DFT results

According to PBE0, MgWS4 (P2/c) (-1.5% biaxial strain in the (100) plane) has a calculated E$_g$ of 1.2 eV.
According to DFT (LDA), CuPtSr$_2$ (R3m, No. 160) (with the lattice vectors of Sr$_2$NiCu) has a calculated E$_g$ of 0.0 eV.
According to DFT (r2SCAN), NiAuSn (I4/mmm) has a theoretical density of 12.00 g/cm3, a ⟨d$_{NN}$⟩ of 2.678 Å, a lattice constant a of 4.062 Å, a lattice constant c of 12.55 Å and an avg. NN distance at the Ni site (12 neighbors) of 2.749 Å.
At the DFT (PBEsol) level, LaZn2P2 (I4/mmm) shows a single-crystal elastic constant C33 of 143.5 GPa, a single-crystal elastic constant C44 of 30.58 GPa, a Drude plasma energy ħω_p averaged over directions of 3.655 eV, an ω$_p$ (basal plane) of 3.373 eV, a c-axis unscreened plasma energy of 4.161 eV and a directionally averaged resistivity–mean free path product of 21.51 10⁻¹⁶ Ω m².